Computed values

compound & space group & method & u$_{rms}$ of Mg along c at 298 K [Å] & Mg RMS displacement ⊥ c at 298 K [Å] & u$_{rms}$ of Hf along c at 298 K [Å] & Hf RMS displacement ⊥ c at 298 K [Å] & u$_{rms}$ of O along c at 298 K [Å] & O RMS displacement ⊥ c at 298 K [Å] \\
\hline
magnesium hafnium oxide (MgHfO$_{3}$) & #148 & DFT (r2SCAN) & 0.074 & 0.073 & 0.061 & 0.058 & 0.074 & 0.071 \\